DFT results

Task: estimate the PET-OMat-S (machine-learned potential) result for Ti₂Ta₃Si₄ (P2₁/c, No. 14) (remark: without LO-TO splitting).
Answer: ω_max(Γ) 458 cm-1

Q: What does r²SCAN give for ZrRuFeGe (F-43m, No. 216)?
A: The ΔEf is -0.4 eV atom⁻¹.

Q: What does HSE give for Hf₅Pb (Cmmm, No. 65)?
A: The ΔEf is -0.1 eV atom⁻¹.

Task: estimate the r2SCAN+D4 result for C₁₈H₄F₄N₄Se₄ (P-1, No. 2).
Answer: hole conductivity effective mass (directional harmonic mean) 2.212 mₑ

Task: estimate the HSE result for Ti₂WRuN₄ (P-6m2, No. 187).
Answer: near-Fermi-level density of states (DOS, window half-width ≈ 0.2 eV) 0.367 states/eV per atom

Task: estimate the r²SCAN result for PdPt₂Sb₂ (R-3m, No. 166) (ε_[11-20] = -1%, uniaxial).
Answer: theoretical band-gap energy 0.0 eV

Q: What does GGA-PBEsol give for Y₂Fe₂O₅ (P4₂/m, No. 84)?
A: The volume is 11 Å3/atom.

Task: estimate the GGA-PBEsol result for Cd₇HgS₆Se₂ (P3m1, No. 156) (remark: doubtful: the gap is so narrow that the bands may be inverted).
Answer: average electron effective mass 0.06 mₑ

Task: estimate the r²SCAN result for CdWSe₄ (P2/c, No. 13) (constrained to the MgWSe₄ lattice).
Answer: near-Fermi-level density of states (DOS, window half-width ≈ 0.4 eV) 0.265 states/eV per atom

Task: estimate the MACE-MPA-0 (machine-learned potential) result for FeIr₄Cd₃ (P4/mmm, No. 123).
Answer: stiffness matrix element C11 276.4 GPa, stiffness matrix element C12 79.14 GPa, stiffness matrix element C13 175.2 GPa, stiffness matrix element C33 172.8 GPa and stiffness matrix element C44 103.2 GPa

Task: estimate the GGA-PBEsol result for Na₂AlH₅ (P4/mmm, No. 123) (biaxial ε∥ = +1.2%, (110) plane).
Answer: photon energy at which the absorption coefficient reaches 10 μm⁻¹ 4.621 eV, 589 nm reflectivity 9.817 %, n(589 nm) 1.913, k (589 nm) 0.001, n(193 nm) 2.358 and k (193 nm) 1.715

Task: estimate the HSE06+D3 result for PS3F (Pc) (+3.6% biaxial strain in the (100) plane).
Answer: maximum first-shell bond length around sulfur 2.117 Å

Task: estimate the r²SCAN result for HfPdNiGa (F-43m) (on the lattice of TiPdNiGa).
Answer: net magnetization 0.0 μB per atom

Task: estimate the MACE-MPA-0 (machine-learned potential) result for Ta4Mn (I4/m) (remark: without LO-TO splitting).
Answer: ω_max(Γ) 196 cm-1

Task: estimate the PET-OMAD-S (machine-learned potential) result for TaZrAl₄ (F-43m, No. 216).
Answer: modulus of rigidity (Hill average) 91.94 GPa, E_VRH 220.6 GPa, stiffness matrix element C11 251.8 GPa, stiffness matrix element C12 57.87 GPa, stiffness matrix element C44 88.72 GPa and ν (Hill average) 0.200

Task: estimate the GGA-PBEsol result for PbTi₂SnO₆ (Fm-3m, No. 225) (remark: without LO-TO splitting).
Answer: ω_max(Γ) 807 cm-1